acetic acid adsorbed on fluorinated α-Al2O3(0001), with 15.3 bridging F per nm², coverage 0.73 per nm², intact / RPA+rSE@PBEsol//r2SCAN+rVV10 (remark: not checked against measurements) / Ead (negative values indicate attraction to the surface) -0.26 eV
SiMe3(NHSiMe3) adsorbed on β-Si3N4(0001) with 6.0 OH and 6.0 NH per nm², non-dissociative adsorption, θ = 0.67 nm⁻² / RPBE-D3//r2SCAN+rVV10 (remark: not checked against measurements; the surface is metastable, as it has a lower form) / Ead (negative values indicate attraction to the surface) -0.82 eV
SiCl4 on F-functionalized α-cristobalite SiO2(101) (4.9 F per nm²), non-dissociative adsorption, θ = 0.61 nm⁻² / CCSD(T)-corrected RPA+rSE//r2SCAN+rVV10 (remark: not checked against measurements) / Ead (negative values indicate attraction to the surface) -0.31 eV
CH3OH/t-MoSi2(112) (Si-terminated) / r2SCAN+rVV10//rev-vdW-DF2 (remark: the same calculation in rev-vdW-DF2 missed its lab check) / adsorption energy, with more negative values meaning stronger binding -0.83 eV / formation energy E_f with respect to gaseous CH4, H2O and H2 0.45 eV
BH2Cl adsorbed on Mo(321) / optB88-vdW//rev-vdW-DF2 (remark: the same calculation in rev-vdW-DF2 missed its lab check; some starts fell apart, so it may be short-lived) / adsorption energy, with more negative values meaning stronger binding -2.54 eV / formation energy E_f with respect to gaseous BH3, HCl and H2 -3.49 eV
atomic F adsorbed on Ru(0001) precovered with 3.9 C per nm², 1.02 nm² cell / r2SCAN+rVV10//rev-vdW-DF2 (remark: the same calculation in rev-vdW-DF2 missed its lab check on clean surfaces; the search may have missed a lower arrangement of the layer) / adsorption energy, with more negative values meaning stronger binding -3.94 eV / ΔΔE_ads vs. clean surface (positive = weaker binding) 0.28 eV
BuNH2 adsorbed on bare TiN(100), non-dissociative adsorption, θ = 0.86 nm⁻² / r2SCAN+rVV10 (remark: this method missed its lab check) / Ead (negative values indicate attraction to the surface) -1.34 eV
WO2 adsorbed on W(110) / RPBE//rev-vdW-DF2 (remark: the same calculation in rev-vdW-DF2 missed its lab check) / adsorption energy, with more negative values meaning stronger binding -5.34 eV / formation energy referenced to solid W and gas-phase H2O and H2 -1.56 eV
ZrCp(NMe2)3 adsorbed on Si(100)-(2×1), with one NH2 and one H on each dimer, and every NH2 on the same side of the row, coverage 0.85 per nm², intact / ωB97M-V//r2SCAN+rVV10 (remark: not checked against measurements) / Ead (negative values indicate attraction to the surface) -0.87 eV
EtOH adsorbed on amorphous HfO2 with 6.7 OH per nm², coverage 0.84 per nm², intact / HSE06-D3//r2SCAN+rVV10 (remark: not checked against measurements; one small patch, and a learned potential made the glass) / Ead (negative values indicate attraction to the surface) -1.10 eV
NH3 adsorbed on bare RuO2(110), coverage 0.85 per nm², intact / vdW-DF2 (remark: the same calculation in r2SCAN+rVV10 missed its lab check) / Ead (negative values indicate attraction to the surface) -1.62 eV
RhCp(CO)2 adsorbed on Rh(211) / rev-vdW-DF2 (remark: this method missed its lab check; a bond is so stretched that an adsorbate may be little more than its pieces) / adsorption energy, with more negative values meaning stronger binding -4.80 eV / formation energy (reference phases: Rh(s), CH4(g), H2O(g), H2(g)) 5.36 eV